DFT results

compound; space group; theory; remark; result
Li2SnSe3·7H2O; P-1; r²SCAN+rVV10 shifted to the HSE06 gap; -; "index of refraction at 42° to the a-axis for a wavelength of 589 nm 1.89; RI at 589 nm (40° from the c axis) 2.01; principal refractive index at 589 nm (43° from b) 2.13"
P1 Sc2 Zn1; Amm2; r²SCAN; -; "ε_2^inter(3 eV) 12; ε_2^inter(5 eV) 9.5"
Cl8 Li5 Sc1; Cmmm; r²SCAN; -; average volume per atom 19.7 Å³/atom
YMg4Ag; Pmma; r²SCAN; -; "Y 4d PDOS at E_F (states/eV/Y atom) 1.36; Ag 4d PDOS at E_F (states/eV/Ag atom) 0.025"
SrCd2P2; P-3m1; r²SCAN; -; "effective hole mass parallel to the ab plane 0.36 m₀; m_h* along c 0.71 m₀"
C26H30N4O9; C2; r²SCAN+rVV10; -; energy offset between the first and second valence bands 0.01 eV
Ce4US10; I4/m; r²SCAN; -; "minimum U–S interatomic distance 2.81 angstrom; minimum Ce–S interatomic distance 2.84 angstrom"
Ba3SrBi2S; Immm; r²SCAN+rVV10 shifted to the HSE06 gap; -; "static refractive index n(0) 3.01; high-frequency dielectric constant ε_∞ 9.08; real refractive index (589 nm) 3.65; birefringence in the long-wavelength limit 0.167; Δn(589 nm) 0.144; direct-transition absorption onset at α = 1 × 10⁴ cm⁻¹ 1.20 eV"
Al1 Ba1 O5 Ta1; C2/c; r²SCAN; -; "EFG V_zz (Ba) 19.2 ×10²¹ V/m²; Ba-site field-gradient asymmetry parameter 0.33; magnitude of C_Q(Ba) 110 MHz; highest Ba NQR frequency 55.9 MHz; EFG V_zz (Al) -0.65 ×10²¹ V/m²; Al-site field-gradient asymmetry parameter 0.58"
Au3 Zn8; C2/m; r²SCAN; -; "ε′(633 nm) -26; imaginary dielectric function ε_2(633 nm) 25"
Al1 Co2 Hf2; Immm; r²SCAN; -; "Hf 5d PDOS at E_F (states/eV/Hf atom) 0.57; Co 3d PDOS at E_F (states/eV/Co atom) 0.51; Al 3p PDOS at E_F (states/eV/Al atom) 0.28"
B2 Ir1 La2 N2 Ru1; P-4m2; r²SCAN; -; "bare intraband plasma frequency ħω_p 4.13 eV; lowest of the three principal unscreened plasma energies 2.09 eV; lowest bulk plasmon energy 11.12 eV; total solar absorptance of an opaque surface 48 %; luminous transmittance T_lum for a 10 nm thin film 39 %; spectral width of the indefinite-permittivity range 0.23 eV"
Cu(H2PO2)2; P21/c; r²SCAN+rVV10; -; magnetization M 0.09 Bohr magnetons per atom
BaPd2P4; I4/mmm; r²SCAN; -; "bare intraband plasma frequency ħω_p 2.92 eV; lowest of the three principal unscreened plasma energies 2.54 eV; lowest bulk plasmon energy 14.06 eV; total solar absorptance of an opaque surface 57 %; luminous transmittance T_lum for a 10 nm thin film 40 %; spectral width of the indefinite-permittivity range 0.00 eV"
Cr1 Ga1 Mn1 Ni1; F-43m; r²SCAN; -; "site-resolved magnetic moment (Cr) -2.66 μ_B; site-resolved magnetic moment (Mn) 3.64 μ_B; site-resolved magnetic moment (Ni) 0.61 μ_B; site-resolved magnetic moment (Ga) 0.03 μ_B"
Ag1 Lu1 Sn1; P-62m; r²SCAN; metallic, and in good metals electrons carry most of the heat; "κ_el at room temperature from the Wiedemann–Franz relation 16 W m⁻¹ K⁻¹; B/G 1.91; longitudinal sound velocity 3.79 km s⁻¹; transverse elastic wave velocity v_t 2.11 km s⁻¹; average speed of sound 2.35 km s⁻¹; θ_D 248 K; minimum lattice thermal conductivity 0.56 W m⁻¹ K⁻¹"